Calculated properties

1. ordered GaSe0.75S0.25 [No. 31], neutral V_Se (site 2 of 3), 32-atom host supercell, chemical potentials taken from the elemental phases: r²SCAN (remark: doubtful: it includes the strain energy of another functional's geometry) E_form 3.05 eV
2. Bi2AuY [No. 12], neutral V_Y, 32-atom host supercell, chemical potentials taken from the elemental phases: HSE (remark: doubtful: it includes the strain energy of another functional's geometry) E_form 2.80 eV
3. Hf4CN3 [C2/m], neutral C vacancy, 48-atom cell, from the pure elements: GGA-PBEsol E_form 1.87 eV
4. oxovanadium(V) phosphate, neutral vanadium-on-P antisite defect in a sheet, 28-atom host supercell, chemical potentials taken from the elemental phases: r2SCAN+D3(BJ) E_form 0.14 eV
5. Ti3ZrC3N [No. 160], neutral V_C (site 1 of 3), 32-atom host supercell, chemical potentials taken from the elemental phases: revTPSS (remark: doubtful: it includes the strain energy of another functional's geometry) E_form 1.49 eV
6. Sn2In3PtSr3 [No. 157], neutral Sn_In, 27-atom host supercell, chemical potentials taken from the elemental phases: PET-OMat-S (machine-learned potential) E_form -0.10 eV
7. Ga2Al3BAs6 [Cm], neutral B vacancy, 72-atom cell, from the pure elements: HSE (remark: doubtful: it includes the strain energy of another functional's geometry) E_form 1.84 eV
8. TlIO4 [I41/a], neutral Tl vacancy, 24-atom cell, from the pure elements: r²SCAN E_form 3.82 eV
9. W7Ti [No. 229], neutral V_W (next to 2 Ti and 6 W), in the tungsten-rich limit, using a cell of 32 atoms: MACE-MPA-0 (machine-learned potential) E_form 3.55 eV
10. Al3NiPtRu [No. 99], neutral Ni_Pt, 24-atom host supercell, chemical potentials taken from the elemental phases: HSE (remark: doubtful: it includes the strain energy of another functional's geometry) E_form 0.98 eV
11. Ga2MgSe2Te2 [No. 1], neutral V_Ga (site 1 of 2), 35-atom host supercell, chemical potentials taken from the elemental phases: HSE (remark: doubtful: it includes the strain energy of another functional's geometry) E_form 2.91 eV
12. gallium(III) antimonide, neutral Li_i, in the antimony-rich limit, using a cell of 32 atoms: MACE-MPA-0 (machine-learned potential) E_form -0.31 eV
13. HfSn2GeO8 [Cm], neutral Hf-on-Sn antisite (site 1 of 2), 36-atom cell, from the pure elements: GGA-PBEsol E_form -5.25 eV
14. SrTe2 [No. 140], neutral Li_i, in the tellurium-rich limit, using a cell of 48 atoms: PET-MAD-S 1.6 (machine-learned potential) E_form -0.85 eV
15. SnGa2Y5 [No. 69], neutral V_Y (3-fold site), 32-atom host supercell, chemical potentials taken from the elemental phases: DFT-LDA (remark: doubtful: it includes the strain energy of another functional's geometry) E_form 2.46 eV
16. Ag16Ca6N [No. 229], neutral Ca_i, 46-atom host supercell, chemical potentials taken from the elemental phases: SevenNet-l3i5 (machine-learned potential) E_form 1.86 eV
17. Cd5S2Se2Te [P1], neutral Te-on-Se antisite (site 2 of 2), 30-atom cell, from the pure elements: SevenNet-l3i5+D3(BJ) (machine-learned potential) E_form 0.49 eV
18. Nb3ZrCN3 [No. 156], neutral C_N (site 1 of 3), 32-atom host supercell, chemical potentials taken from the elemental phases: r²SCAN E_form 1.37 eV
19. AuYMg2 [No. 216], neutral Y_Mg (next to 4 Mg and 4 Y), 32-atom host supercell, chemical potentials taken from the elemental phases: PET-OMat-S (machine-learned potential) E_form 0.91 eV
20. Pt3Hf2S7Se3, neutral V_Se (site 1 of 3) in a sheet, 30-atom host supercell, chemical potentials taken from the elemental phases: MACE-MPA-0 (machine-learned potential) (remark: doubtful) E_form 1.60 eV
21. AgLaSeTe [No. 14], neutral Te_Se, 32-atom host supercell, chemical potentials taken from the elemental phases: GGA-PBEsol E_form 0.90 eV
22. Ca2MgSbBi [Cmc21], neutral Ca-on-Mg antisite, 30-atom cell, from the pure elements: r²SCAN E_form -0.27 eV
23. BiRb3F6 [No. 146], neutral O_i, 30-atom host supercell, chemical potentials taken from the elemental phases: HSE E_form 2.53 eV
24. rubidium difluoroiodate [No. 29], neutral V_F (3-fold site), 24-atom host supercell, chemical potentials taken from the elemental phases: r2SCAN+D3(BJ)-ATM E_form 3.71 eV